{"compound": "Si(100)-(2×1), with one OH and one H on each dimer, and every OH on the same side of the row", "system": "band of the Si-H stretch of SiH bonded to three Si (one mode per cell) at the reacting site before the step O-H* + HfCl4 → O-HfCl3* + HCl, 1.2 nm² cell", "method": "r²SCAN+rVV10", "average bond length for the stretching mode [Å]": 1.494, "longitudinal Cartesian force constant between the bonded atoms [eV/Å²]": 15.9}
{"compound": "Q³ α-cristobalite SiO2(101) surface (4.9 SiOH nm⁻²)", "system": "band of the Hf-O stretch of OH bonded to Hf (one mode per cell) at the reacting site after the step Hf-O-H* + SiH3(NiPr2) → Hf-O-SiH3* + HNiPr2 (earlier: HfCl4 binds at O-H and loses Cl as HCl, then H2O replaces the grafted group's Cl with OH, releasing HCl (three times)), cell area 1.6 nm²", "method": "PBEsol", "remark": "the product may have lower forms", "average bond length for the stretching mode [Å]": 2.039}